Crystal & Symmetry & Case & Method & Remark & Result \\
\hline
Ni$_9$BiSb$_2$O$_3$ & P$\bar{3}$m1 & [0001]–[1$\bar{1}$00] shear strain: +3.6% & PET-MAD-S 1.6 (machine-learned potential) & - & E(ε) − E(0) 1.461 meV atom⁻¹; stress in shear 0.992 GPa \\
PdNiAu6 & I4/mmm & +2% biaxial strain in the (001) plane & EAM (force field) & - & E(ε) − E(0) 3.133 meV atom⁻¹; half-trace of the in-plane stress tensor (compression negative) 1.442 GPa \\
Hf$_3$Ni$_3$Ge$_2$Si & P$\bar{6}$2m & (10$\bar{1}$0)-plane biaxial strain: +3.6%, cell clamped out of plane & r²SCAN & doubtful & E(ε) − E(0) 43.47 meV atom⁻¹ \\
Mn-Ni compound MnNi$_2$ & P2$_1$/m & uniaxial strain ε = +3% along [100] & SevenNet-0 (machine-learned potential) & - & E(ε) − E(0) 3.245 meV atom⁻¹; uniaxial stress σ (positive in tension) 2.958 GPa \\
CuH & P63mc & -1.2% biaxial strain in the (0001) plane & SevenNet-l3i5+D3(BJ) (machine-learned potential) & - & E(ε) − E(0) 0.855 meV atom⁻¹; half-trace of the in-plane stress tensor (compression negative) -1.416 GPa \\
RbZn4As3 & P4/mmm & +1% biaxial strain in the (001) plane & PBEsol & - & E(ε) − E(0) 1.006 meV atom⁻¹; half-trace of the in-plane stress tensor (compression negative) 0.827 GPa \\
Pd-Sn-Bi compound Pd$_8$Sn$_2$Bi & C2/m & uniaxial strain ε = -0.8% along [100] & PET-OMAD-S (machine-learned potential) & - & E(ε) − E(0) 0.276 meV atom⁻¹; uniaxial stress σ (positive in tension) -0.665 GPa \\
Ba$_2$Ir$_3$O$_8$ (barium iridium oxide) & C2/m & (001) in-plane biaxial strain of -1.2% & r²SCAN & - & E(ε) − E(0) 2.401 meV atom⁻¹; half-trace of the in-plane stress tensor (compression negative) -1.872 GPa \\
SiSe$_2$ & P2$_1$/c & uniaxial strain ε = -1% along [010] & r²SCAN & - & E(ε) − E(0) 0.176 meV atom⁻¹; uniaxial stress σ (positive in tension) -0.199 GPa \\
Ag-Ru compound Ag$_3$Ru$_4$ & R$\bar{3}$m & (0001) in-plane biaxial strain of -1% & PET-MAD-S 1.6 (machine-learned potential) & - & E(ε) − E(0) 4.694 meV atom⁻¹; half-trace of the in-plane stress tensor (compression negative) -5.163 GPa \\
MgHg$_5$S$_2$Te$_4$ & P3m1 & (0001) in-plane biaxial strain of +1.2% & PBEsol & - & E(ε) − E(0) 1.969 meV atom⁻¹; half-trace of the in-plane stress tensor (compression negative) 0.885 GPa \\
barium nickelate & P6_3mc, hexagonal & -1% biaxial strain in the (10-10) plane & PET-OMat-S (machine-learned potential) & doubtful & E(ε) − E(0) 1.698 meV atom⁻¹; half-trace of the in-plane stress tensor (compression negative) -2.070 GPa \\
Na$_2$AgTl$_3$S$_6$ (sodium silver thallium sulfide) & C2/m & (001) in-plane biaxial strain of +1.5% & SCAN+rVV10 & - & E(ε) − E(0) 2.886 meV atom⁻¹; half-trace of the in-plane stress tensor (compression negative) 1.586 GPa \\
U-Co-Al compound UCoAl & P$\bar{6}$2m & (0001)-plane biaxial strain: +2.25%, cell clamped out of plane & PET-OMat-S (machine-learned potential) & - & E(ε) − E(0) 11.67 meV atom⁻¹; half-trace of the in-plane stress tensor (compression negative) 4.782 GPa \\
CoNiSi$_4$ (cobalt nickel silicide) & Pmmn & (100) in-plane biaxial strain of +1.5% & MACE-MPA-0 (machine-learned potential) & - & E(ε) − E(0) 5.261 meV atom⁻¹; half-trace of the in-plane stress tensor (compression negative) 4.100 GPa \\
Ag2CeN2 & P-3m1 & +2.4% biaxial strain in the (0001) plane & r²SCAN & - & E(ε) − E(0) 9.663 meV atom⁻¹; half-trace of the in-plane stress tensor (compression negative) 4.430 GPa \\